Simulation summary

r2SCAN+rVV10 run on Sb7Te (0001) in R3m finished: surface energy σ = 0.29 J/m²
r2SCAN meta-GGA run on Ca3Ag2Al7 intermetallic in R-3m, (11-26) slab finished: surface energy σ = 1.02 J/m²
r2SCAN meta-GGA run on LiBa2OsO6 in Fm-3m, (111) surface finished: surface energy σ = 0.64 J/m²
r2SCAN meta-GGA run on ScAlHf3MoN6 (10-1) in C2 finished: surface energy σ = 1.60 J/m²
r2SCAN meta-GGA run on Nd3BeAlS7 (neodymium beryllium aluminum sulfide) in P63, (10-12) slab (remark: may be polar) finished: surface energy σ = 0.64 J/m²
r2SCAN meta-GGA run on Zn3BeTe4 in P-43m, (110) surface finished: surface energy σ = 0.33 J/m²
r2SCAN+rVV10 run on RaTiO3 (radium titanium oxide) in P63/mmc, (11-26) slab finished: surface energy σ = 1.20 J/m²
r2SCAN meta-GGA run on Li2PtAl intermetallic in F-43m, (111) slab finished: surface energy σ = 0.87 J/m²
r2SCAN meta-GGA run on ScTi3N2 (scandium titanium nitride) in P63/mmc, (10-11) slab finished: surface energy σ = 1.98 J/m²
r2SCAN meta-GGA run on CdBe3Te4 (cadmium beryllium telluride) in P-43m, (331) slab finished: surface energy σ = 0.45 J/m²
r2SCAN+rVV10 run on InRh12Sb10Se13 (101) in P1 finished: surface energy σ = 1.11 J/m²
r2SCAN+rVV10 run on Sr(NO3)2 in P21/c, (10-2) surface finished: surface energy σ = 0.28 J/m²